DFT results

With r2SCAN with half a core hole, we obtain for a random O atom in amorphous InGaZnO4 (defect-free) (remark: such values missed their lab check; a learned potential made the glass) an onset of the O K-edge absorption (where the cross-section reaches 0.25 Mb, with 1 eV broadening, calibrated to ZnO's measured peak, mean over 64 sites) of 532.08 eV, an onset of the O K-edge absorption (where the cross-section reaches 0.25 Mb, with 1 eV broadening, calibrated to ZnO's measured peak, lowest of 64 sites) of 531.03 eV, an onset of the O K-edge absorption (where the cross-section reaches 0.25 Mb, with 1 eV broadening, calibrated to ZnO's measured peak, highest of 64 sites) of 533.19 eV, a scatter (1σ) of the onset of the O K-edge absorption (over 64 sites) of 0.51 eV, an onset of the O K-edge absorption (where the cross-section reaches 0.25 Mb, with 1 eV broadening, calibrated to ZnO's measured peak, mean over the 5 sites where it's bonded to 2 Ga and 1 Zn) of 532.81 eV and an onset of the O K-edge absorption (where the cross-section reaches 0.25 Mb, with 1 eV broadening, calibrated to ZnO's measured peak, mean over the 6 sites where it's bonded to 2 In, 1 Ga and 1 Zn) of 531.93 eV.